Calculated properties

4H-silicon carbide, Si-on-C antisite defect complexed with O incorporated on the C sublattice, most stable geometry for each charge state by hybrid DFT (HSE06) (remark: its two charges lie on unlike sites or axes; not checked against measurements) -> CTL (+2/0) referenced to the valence band edge, cell volume changed hydrostatically by -1.5% 1.594 eV, CTL (+2/0) referenced to the valence band edge, cell volume changed hydrostatically by +1.5% 1.553 eV, (+2/0) charge transition level above the VBM at -2% biaxial strain in the (001) plane 1.454 eV, (+2/0) charge transition level above the VBM at +2% biaxial strain in the (001) plane 1.542 eV, Fermi level above EV at which the stable charge state changes between +2 and 0, for the lowest-energy defect orientation at -1% strain under uniaxial stress along [100] 1.435 eV, Fermi level above EV at which the stable charge state changes between +2 and 0, for the lowest-energy defect orientation at +1% strain under uniaxial stress along [100] 1.518 eV
bixbyite indium(III) oxide (space group Ia-3), Ga incorporated on the In sublattice complexed with Ga incorporated on the In sublattice, most stable geometry for each charge state by hybrid DFT (HSE06) (remark: the pair may not be bound; the supercell may bias an open shell's anisotropy; not checked against measurements) -> CTL (+1/0) referenced to the valence band edge, cell volume changed hydrostatically by -1.5% 0.506 eV, CTL (+1/0) referenced to the valence band edge, cell volume changed hydrostatically by +1.5% 0.591 eV, charge transition level ε(+1/0) relative to the VBM at -2% biaxial strain in the (001) plane, most favorable defect orientation 0.526 eV, charge transition level ε(+1/0) relative to the VBM at +2% biaxial strain in the (001) plane, most favorable defect orientation 0.607 eV, Fermi level above EV at which the stable charge state changes between +1 and 0, for the lowest-energy defect orientation at -1% strain under uniaxial stress along [110] 0.538 eV, Fermi level above EV at which the stable charge state changes between +1 and 0, for the lowest-energy defect orientation at +1% strain under uniaxial stress along [110] 0.541 eV